First-principles data

DFT (r2SCAN) predicts that the (010) face of monoclinic PdNiGeSi (P2_1/m) (5.1 Å thick layer) (remark: doubtful) has a density of states within about 0.2 eV of the Fermi energy of 0.389 states/eV per atom.

DFT (r2SCAN) gives the (001) face of MoPt2-type VNi2 (11.1 Å thick layer) a density of states within about 0.2 eV of the Fermi energy of 1.123 states/eV per atom.